Calculated properties

r2SCAN+rVV10 run on O5 Sc2 Sr2 (space group P2_1/c) finished: mass density = 4.56 g/cm3, signed distance to the hull of all other phases (positive above) = 30 meV/atom, E_coh = 6.49 eV atom⁻¹
r2SCAN+rVV10 run on Ti3AuSb5 (space group Pmmn) finished: mass density = 8.31 g/cm3, signed distance to the hull of all other phases (positive above) = 71 meV/atom, E_coh = 4.00 eV atom⁻¹, density of states at the Fermi level = 0.61 per eV per atom